Computed values

Al2O3 on gallium-terminated (001) GaSb, Al atom (bonded to 6 O at 1.86 to 2.06 Å; 5.2 Å into the amorphous Al2O3 from the interface) in a stack by DFT-HSE06 (remark: one small model of the interface) → intrinsic-atomic-orbital (IAO) charge of Al (ground state) 1.29 e
amorphous ZrO2 on amorphous Al2O3, Al atom (bonded to 1 H at 1.61 Å and 4 O at 1.79 to 1.96 Å; bonded to the added H; 1.1 Å into the amorphous Al2O3 from the interface) at interstitial H (charge -1; 2.0 Å into the amorphous Al2O3 from the interface) in a stack by DFT-HSE06 (remark: one small model of the interface; includes a wider rearrangement of the stack) → intrinsic-atomic-orbital (IAO) charge of Al (ground state) 1.11 e
a-Al2O3/a-In3GaZn2O8 stack, Al atom (bonded to 5 O at 1.76 to 2.09 Å; 0.3 Å into the amorphous In3GaZn2O8 from the interface) in a stack by DFT-HSE06 (remark: one small model of the interface) → intrinsic-atomic-orbital (IAO) charge of Al (ground state) 1.27 e
Al2O3 on cation-terminated In0.5Ga0.5As(001), Al atom (bonded to 4 O at 1.75 to 1.86 Å; 1.1 Å into the amorphous Al2O3 from the interface) in a stack by DFT-HSE06 (remark: one small model of the interface; the alloy is an ordered stand-in) → intrinsic-atomic-orbital (IAO) charge of Al (ground state) 1.33 e
a-Al2O3/a-SiO2 stack, Al atom (bonded to 3 O at 1.79 to 1.88 Å and 1 Al at 2.60 Å; 1.5 Å from the defect's centre; 4.3 Å into the amorphous Al2O3 from the interface) at an O vacancy (charge -2; 4.4 Å into the amorphous Al2O3 from the interface) in a stack by DFT-HSE06 (remark: one small model of the interface; includes a wider rearrangement of the stack) → intrinsic-atomic-orbital (IAO) charge of Al (ground state) 0.88 e
4H-SiC(0001)/Al2O3 interface structure, Al atom (bonded to 4 O at 1.77 to 1.89 Å; 3.1 Å into the amorphous Al2O3 from the interface at the Si face (0001) of 4H-SiC) in a stack by DFT-HSE06 (remark: one small model of the interface) → intrinsic-atomic-orbital (IAO) charge of Al (ground state) 1.32 e
a-Al2O3/a-InGa3Zn2O8 stack, Al atom (bonded to 5 O at 1.75 to 2.07 Å; 2.2 Å from the defect's centre; 2.9 Å into the amorphous Al2O3 from the interface) at an O vacancy (charge +2; 5.2 Å into the amorphous Al2O3 from the interface) in a stack by DFT-HSE06 (remark: one small model of the interface) → intrinsic-atomic-orbital (IAO) charge of Al (ground state) 1.33 e
a-Al2O3 on (-201)-oriented β-Ga2O3, Al atom (bonded to 4 O at 1.75 to 1.83 Å; 4.9 Å into the amorphous Al2O3 from the interface) in a stack by DFT-HSE06 (remark: one small model of the interface; the glass has partly ordered) → intrinsic-atomic-orbital (IAO) charge of Al (ground state) 1.34 e
Al2O3 on arsenic-terminated (001) GaAs, Al atom (bonded to 5 O at 1.86 to 1.94 Å and 1 As at 2.79 Å; 1.8 Å into the amorphous Al2O3 from the interface) in a stack by DFT-HSE06 (remark: one small model of the interface) → intrinsic-atomic-orbital (IAO) charge of Al (ground state) 1.18 e
amorphous Al2O3 on amorphous InGaZn4O7, Al atom (bonded to 4 O at 1.70 to 1.89 Å; 0.7 Å into the amorphous InGaZn4O7 from the interface) in a stack by DFT-HSE06 (remark: one small model of the interface) → intrinsic-atomic-orbital (IAO) charge of Al (ground state) 1.28 e